DFT results

ordered Sn0.5Si0.5O2 [Cmmm], (010) surface plane, 6.4 Å slab | PBE0@PBE | IP: 9.26 eV
ordered Sr0.5Ca0.5H2 [Pmc2_1], (010) surface plane, 20.8 Å slab | SCAN | IP: 4.08 eV
HgIn2 [I4/mmm] | PBEsol (remark: doubtful) | cell parameter a: 3.424 angstrom | cell length c: 12.61 angstrom
ordered Sc0.75Al0.25N [P-43m] | GW (G0W0@PBE) | calculated electronic band gap: 3.61 eV
NbSi5C6 [P3m1], V_C (q = 0) defect (site 2 of 6), supercell size: 48 atoms, reference: pure elements | PBE | defect formation enthalpy ΔHf: 3.08 eV
SbSeBr [Pnma], V_Sb (q = 0) defect, supercell size: 24 atoms, reference: pure elements | LDA (remark: doubtful: it includes the strain energy of another functional's geometry) | defect formation enthalpy ΔHf: 2.44 eV
Ta3NbO10 [Amm2], As substituting for O (site 3 of 6), 1 in 20 | PBEsol | ⟨dNN⟩ (dopant site, 2-fold coordination): 2.611 angstrom | change in average atomic volume: -0.582 %
Bi2InSbTe6 [Cm], isolated sheet, layer count 2 | LDA | directional harmonic mean hole mass ⟨1/mh*⟩⁻¹: 0.282 m_e
PdPtF6 [R-3] | PBEsol (remark: doubtful: it includes the strain energy of another functional's geometry) | formation energy from the elements: -1.22 eV per atom
GaAl2PAs2 [Imm2], (100) surface plane, 8.0 Å slab | PBE | CBM depth below vacuum: 4.14 eV
AuGaTe2 [P3m1], neutral Ga interstitial, 36-atom cell, from the pure elements | LDA | defect formation enthalpy ΔHf: 0.19 eV
MgZn2O3 [I-4m2], Y_Mg defect, -2.4% (001) epitaxial strain, dopant fraction 1/5 | PBEsol | cell parameter a: 3.160 angstrom | cell length c: 14.37 angstrom | ⟨dNN⟩ (dopant site, 4-fold coordination): 2.124 angstrom | change in average atomic volume: 2.648 %